Calculated properties

According to r2SCAN meta-GGA, a Ga atom (neighbours O at 1.82, 1.88 and 1.91 Å; H at 1.55 Å; nearest metal Zn at 2.96 Å; 1.55 Å from the defect) at an O vacancy holding one H (charge -1; as H on metal; the missing O was bonded to 2 In and 1 Ga; nearest metals Ga at 1.7 Å, In at 2.6 Å, Ga at 3.2 Å, Zn at 3.3 Å and In at 3.5 Å) in InGaZnO4 (amorphous, low density, 4.75 g/cm³) (remark: such values missed their lab check; a learned potential made the glass; it may ionize in a larger cell; metals trap two of the electrons, and in HSE06 such forms are almost never as stable as charge +1) has a ⁷¹Ga NMR quadrupolar coupling parameter C_Q of -27.1 MHz and an asymmetry η_Q of the quadrupole coupling tensor of 0.10. At the LAK on r2SCAN geometries level, a Ga atom (with a share of the trapped electrons; neighbours O at 1.88, 1.96 and 2.02 Å; nearest metal Ga at 2.51 Å; 1.89 Å from the defect) at an O vacancy (charge 0; the missing O was bonded to 3 Ga; nearest metals Ga at 1.2 Å, Ga at 1.9 Å, Ga at 2.5 Å, Ga at 3.3 Å and Ga at 3.4 Å) in a-Ga2O3 (remark: such values missed their lab check; a learned potential made the glass; includes a lasting rearrangement of the glass; the sign means little, as η is near 1) shows a ⁷¹Ga NMR quadrupolar coupling parameter C_Q of -31.0 MHz and an asymmetry η_Q of the quadrupole coupling tensor of 0.99.